formula & case & theory & shortest centre–ligand Nb–O bond distance [Å] & maximum Nb–O distance (central atom to ligand) [Å] & niobium–hydrogen distance (centre to ligand) [Å] & θ$_{min}$(H–Nb–O) [°] & widest H–Nb–O angle [°] & smallest O–Nb–O valence angle [°] \\
\hline
gaseous Nb(O)H(OiPr)2 & name: hydridodiisopropoxooxoniobium & ωB97X-D3(BJ) & 1.698 & 1.876 & 1.788 & 106 & 109 & 110 \\